First-principles data

At the DFT-r2SCAN level, an electron trapped by its own lattice distortion in InGa$_{3}$O$_{6}$ in P$\bar{1}$ (remark: no self-trapped carrier was found) shows a trapping energy of 0.00 eV. According to r2SCAN with HSE06 band edges, a lithium vacancy (V$_\text{Li}$) in LiSi$_{2}$N$_{3}$ in Cmc2$_{1}$ (remark: further charges may be stable) has a ZPL position for electron capture by a center of charge 0 of 5.19 eV, a reorganisation energy λ for electron capture by a centre of charge 0 of 0.89 eV, an average phonon energy for electron capture in charge state 0 of 92 meV, a Huang–Rhys factor (lower bound) for electron capture in the 0 charge state of 9.7, a classical barrier for nonradiative electron capture in the 0 charge state of 5.17 eV and an emission peak energy for radiative electron capture in charge state 0 of 4.29 eV. According to DFT-r2SCAN, a (101)-oriented Ni$_{5}$Zn$_{2}$Al surface in I4/mmm (a half layer of Ni termination above Ni and Zn) has a γ$_{surf}$ of 2.31 J m-2. At the r2SCAN+rVV10 on a learned potential's paths level, tellurium vacancy hopping in 1T-PdTe$_{2}$ (path: the easiest that leads in all three directions) shows a migration barrier E$_{m}$ for 3D percolation of 1.88 eV. At the DFT-HSE06 level, the yttrium-nitrogen pair (Y$_\text{Al}$–N$_\text{O}$) in α-Al$_{2}$O$_{3}$ (remark: N_O–Y_Al(+4) may not be converged; the host may rearrange around N_O–Y_Al(+4); shallow levels aren't counted) shows a highest stable charge state of 4 e. According to r2SCAN+U, Ca4Mn2O7 in Cmce has a convex hull distance ΔE$_{hull}$ of 28 meV atom⁻¹ and a theoretical density of 3.92 g/cm3. According to DFT-r2SCAN, the (111) surface of La21Mn8C12Sb7 in Fm-3m (ending in La over Mn) has a workfunction of 2.70 eV. At the DFT-HSE06 level, an interstitial hydrogen atom (H$_\text{i}$) in BiRhS in P2$_{1}$3 shows a charge-state transition level (1+/0) referenced to the VBM of 0.94 eV and a charge-state transition level (1+/0) under the CBM of 0.00 eV.